B2NP [R3m, rhombohedral], (11-20) surface, 7.3 Å film by PBEsol -> electron affinity (EA) 4.93 eV
rutile GeO2 [P4_2/mnm, tetragonal], (100) surface, 11.1 Å film by HSE06@PBE -> electron affinity (EA) 5.95 eV
rhombohedral perovskite CsGeCl3, (11-20) surface, 7.7 Å film by PBE -> electron affinity (EA) 2.72 eV
MgPbO2 [P4/nmm, tetragonal], (100) surface, 8.0 Å film by vdW-DF-cx -> electron affinity (EA) 4.11 eV
Li2LuCl5 [I4/m, tetragonal], (100) surface, 8.1 Å film by HSE06@PBE -> electron affinity (EA) 3.29 eV
KSn2AsBr2 [P-6m2, hexagonal], (11-20) surface, 4.2 Å film by PBE -> electron affinity (EA) 3.23 eV
SbGaSe2Te [R3m, rhombohedral], sheet, 1 layer by PBE+D3(BJ) (remark: doubtful) -> electron affinity (EA) 4.29 eV
CsKSnCl6 [F-43m], (110) surface, 11.1 Å film by PBE0@PBE -> electron affinity (EA) 3.91 eV
Al2TeSe [R3m, rhombohedral], sheet, 2 layers by HSE06 (remark: doubtful) -> electron affinity (EA) 3.48 eV
GaAlO3, (100) film, about 12 Å thick (on the ordered crystal's own axes), with In for the outermost Al by r2SCAN+D3(BJ) -> electron affinity (EA) 3.89 eV
CdZnO2 [R3m, rhombohedral], (11-20) surface, 3.4 Å film by PBEsol -> electron affinity (EA) 3.83 eV
2H-SiC, (11-20) surface, 6.2 Å film, hydrogen-capped by PBEsol -> electron affinity (EA) 1.99 eV
CdHg4S5 [R3m, rhombohedral], (11-20) surface, 8.3 Å film by PBEsol -> electron affinity (EA) 4.76 eV
rock-salt ScN [Fm-3m, cubic], (001) surface, 9.0 Å film by PBE -> electron affinity (EA) 3.44 eV
zinc-blende AlP [F-43m, cubic], (110) surface, 3.9 Å film by revPBE+D3(BJ) -> electron affinity (EA) 3.63 eV
cubic K2PtBr6, (111) surface, 17.3 Å film by PW91 -> electron affinity (EA) 5.02 eV
MoSeS [C2/m, monoclinic], sheet, 1 layer by r2SCAN -> electron affinity (EA) 3.96 eV
B1 AlN, (110) surface, 15.7 Å film by LAK -> electron affinity (EA) 3.02 eV [expt.: AlN (phase not stated): electron affinity = 1.9 eV (clean surface, approximate)]
Ga2SeS [P-3m1, trigonal], sheet, 4 layers by r2SCAN+rVV10 -> electron affinity (EA) 3.78 eV
Cd2SnO4 [Pbam], (010) surface, 5.0 Å film by PBE -> electron affinity (EA) 4.74 eV
CuPt-ordered Ga2PAs, (11-20) surface, 5.9 Å film by PBE -> electron affinity (EA) 4.77 eV
Na3VO4 [I-42m, tetragonal], (100) surface, 12.5 Å film by PBEsol -> electron affinity (EA) 2.91 eV
Mg4I3Br5, S substituting for I (site 2 of 3) in a sheet, 16.7% S by LDA -> electron affinity (EA) 6.24 eV
Pb2TeSe [Pmc2_1, orthorhombic], (110) surface, 6.4 Å film by PBEsol -> electron affinity (EA) 3.52 eV
In3GaSb4 [Cm, monoclinic], (010) surface, 9.3 Å film by LDA -> electron affinity (EA) 4.14 eV
SiGe3C4, sheet by PBE -> electron affinity (EA) 2.70 eV
TiO2 [Pnma, orthorhombic], (001) surface, 4.5 Å film by PBE -> electron affinity (EA) 4.25 eV [expt.: TiO2 (phase not stated): electron affinity = 4.1 eV (from conduction band minimum versus vacuum)]
AlBN2 [P3m1], (11-20) surface, 8.6 Å film by HSE06 -> electron affinity (EA) 1.97 eV
SbInSeTe2, neutral V_Te (next to 3 Sb) in a sheet, 35-atom cell by PBEsol (remark: doubtful) -> electron affinity (EA) 4.43 eV
Sn4S5Se3 [P3m1, trigonal], sheet, 2 layers by HSE06@PBE (remark: doubtful) -> electron affinity (EA) 4.93 eV
In5GaTe2Se4, sheet by AM05 -> electron affinity (EA) 4.13 eV
BeSiP2, (11-20) film, about 11 Å thick (on the ordered crystal's own axes) by optB88-vdW -> electron affinity (EA) 5.25 eV